| formula | symmetry | system | theory | result |
|---|---|---|---|---|
| O8PSc2V | No. 119 | - | HSE06 | volume 11.1 Å³ per atom |
| Al5GaP4Sb2 | No. 8 | in the unit cell of GaAl5P4As2 | r2SCAN | computed smallest direct gap 0.933 eV |
| Co2SbZr | No. 194 | - | PBEsol | bulk modulus 180 GPa |
| MnNi8Pt2 | No. 12 | - | r2SCAN | density of states within about 0.4 eV of the Fermi level 0.910 states/eV per atom; spin polarisation near the Fermi level -62.70 %; largest spin moment on one atom 3.683 μB |